Sn3Si5 (P-43m)
functional: HSE06
computed band gap: 1.0 eV